Calculated properties

Within r2SCAN+rVV10, the reaction Si-H + H2 → Si-H + H2 of one molecule with one Si-H bond in amorphous SiCN:H with a hydrogen content of 39 at.% (simulation cell Si36N22C28H54) (for a representative 1.5 Å bond between the Si under attack (bound to 1 H, 1 N, 2 C) and the leaving-group H (bound to 1 Si)) (remark: this method missed its lab check on reaction energies; the glass is a bond-switching model; an exchange, so it measures only a rearrangement of the glass) is found to have a reaction free energy ΔG (T = 25 °C, p = 1 bar for each gas, byproduct desorbed into the gas) of 0.00 eV, a reaction free energy ΔG (T = 400 °C, p = 1 bar for each gas, byproduct desorbed into the gas) of 0.00 eV and a reaction free energy ΔG (T = 900 °C, p = 1 bar for each gas, byproduct desorbed into the gas) of 0.00 eV.
Within r2SCAN+rVV10, the reaction B-N + H2O → B-OH + H-N of one molecule with one B-N bond in amorphous SiBCN with 8% H (modelled as Si28B24N54C8H10) (at one 1.46 Å bond picked for a low transition state, with the attacked B bonded to 2 N and 1 C, and the leaving N to 1 B and 2 Si at angles of 109° and 114° to the bond) (remark: this method missed its lab check on reaction energies; the glass is a bond-switching model; this glass's gap and easiest reactions may be those of defects; the attacked bond doesn't fully break) is found to have a free energy change of the reaction at 25 °C with every gaseous species at 1 bar of -0.41 eV, a free energy change of the reaction at 400 °C with every gaseous species at 1 bar of 0.22 eV and a free energy change of the reaction at 900 °C with every gaseous species at 1 bar of 1.01 eV.
The reaction Si-C + NH3 → Si-NH2 + H-C of one molecule with one Si-C bond in a-SiC:H (42 at.% H, Si40C44H60) (at one 1.91 Å bond picked for a low transition state and for a low product, with the attacked Si bonded to 1 H and 3 C, and the leaving C to 1 H and 3 Si at angles of 101°, 103° and 131° to the bond) was studied in r2SCAN+rVV10 (remark: this method missed its lab check on reaction energies; the glass is a bond-switching model), where its free energy change of the reaction at 25 °C with every gaseous species at 1 bar equals -0.60 eV, its free energy change of the reaction at 400 °C with every gaseous species at 1 bar equals 0.00 eV and its free energy change of the reaction at 900 °C with every gaseous species at 1 bar equals 0.75 eV.
Within r2SCAN+rVV10, the reaction P-O + H2 → P-H + H-O of one molecule with one P-O bond in PSG with a 1:8 P:Si atomic ratio (modeled as Si32P4O74) (P–O scission at a site chosen as representative, 1.57 Å bond, target P bound to 4 O, leaving-group O shared by 1 P and 1 Si with a bridging angle of 153°) (remark: this method missed its lab check on reaction energies; the glass is a bond-switching model) is found to have a free energy change of the reaction at 25 °C with every gaseous species at 1 bar of 0.99 eV, a free energy change of the reaction at 400 °C with every gaseous species at 1 bar of 1.48 eV and a free energy change of the reaction at 900 °C with every gaseous species at 1 bar of 2.15 eV.